DFT results

[Boltzmann equation in r2SCAN+rVV10, with S's mass set to 79] sulvanite Cu3VS4 (P-43m), temperature: 300, grain: 50, mass of: S, mass: 79.0: mean phonon thermal conductivity κph for 50 nm grains at 300 K from the Boltzmann transport equation with r2SCAN force constants and an altered mass for one atomic species = 2.94 W/mK